r2SCAN ΔSCF on HSE06 geometries predicts that an O atom (bonded to 1 Si at 1.65 Å and 2 In at 2.17 to 2.18 Å; 3.1 Å from the defect's centre; 0.1 Å into the amorphous InGaZnO4 from the interface) at an O vacancy with added N (charge +4; spin moment 1 μB; 0.4 Å into the amorphous SiO2 from the interface) in a stack of amorphous InGaZnO4 capped with amorphous SiO2 (remark: atoms' shifts narrowly missed their lab check; one small model of the interface; the mean of any spin-split line; includes a wider rearrangement of the stack; atoms move off their sites; the passivant doesn't stay bonded at the defect) has an O 1s core-level shift relative to the same atom in the defect-free structure of 1.90 eV.